When H<sub>3</sub>S<sub>2</sub> (space group P1) (at 1.5 GPa) is calculated with r²SCAN50, the calculated minimum direct band gap is 7.929 eV. We ran GGA-PBEsol on MgHgZn<sub>2</sub>S<sub>4</sub> (space group I-42m) and found that its calculated electronic band gap is 1.5 eV. When HgGaCl<sub>4</sub> (space group P-1) is calculated with HSE06+D3(BJ), the calculated minimum direct band gap is 4.107 eV. When TiZrSeTe3 (space group P3m1) (on the lattice of TiMoSeTe3) is calculated with rVV10 (remark: without LO-TO splitting), the highest-frequency Γ mode without LO–TO splitting is 262 cm^-1.